DFT results

Compound & System & Functional & Remark & Electric quadrupole coupling constant C_Q of the O-17 nucleus [MHz] & Quadrupolar asymmetry parameter ηQ \\
\hline
glassy InGaZnO4 & O atom (neighbours Ga at 1.85 Å (which has 4 O), In at 2.09 Å (5 O), In at 2.23 Å (5 O); 2.83 Å from the defect) at an O vacancy (charge +2; the missing O was bonded to 3 In and 1 Ga; nearest metals In at 2.2 Å, Ga at 2.2 Å, In at 2.4 Å, In at 2.9 Å and Zn at 3.5 Å) & HSE06 on r2SCAN geometries & such values missed their lab check; a learned potential made the glass & -4.56 & 0.63 \\